Calculations on Cd4LaY [#216] with HSEsol yield an average volume per atom of 24 Å3/atom. Calculations on ScLaZnIn [#216] with AM05 yield an average volume per atom of 24 Å3/atom.